First-principles data

We ran GGA-PBEsol on diffusion of the pair of substitutional Co and a vacancy on Ni sites along the Σ5 (310)[001] symmetric tilt grain boundary in CsCl-type NiAl (remark: not checked against measurements) and found that its energy of the defect at the boundary minus that of the same defect in bulk NiAl is 0.03 eV.